Simulation summary

## amorphous indium zinc oxide with an atomic In:Zn ratio of 1:3, O atom (bonded to 1 In and 3 Zn; 2.99 Å from the defect) at an O vacancy holding one H (charge -1; as H on metal; the missing O was bonded to 2 In and 2 Zn; nearest metals Zn at 2.1 Å, In at 2.2 Å, In at 2.3 Å, Zn at 2.8 Å and Zn at 3.0 Å)
HSE06 on r2SCAN geometries results
remark: such values missed their lab check; a learned potential made the glass; it may ionize in a larger cell; metals trap two of the electrons, and in HSE06 such forms are almost never as stable as charge +1
quadrupole coupling C_Q of ¹⁷O: -2.39 MHz

## amorphous indium zinc oxide with an atomic In:Zn ratio of 5:1, O atom (bonded to 3 In; 3.09 Å from the defect) at an O vacancy (charge +2; the missing O was bonded to 3 In; nearest metals In at 2.3 Å, In at 2.4 Å, In at 2.4 Å, In at 3.2 Å and In at 3.5 Å)
LAK on r2SCAN geometries results
remark: such values missed their lab check; a learned potential made the glass
quadrupole coupling C_Q of ¹⁷O: 4.39 MHz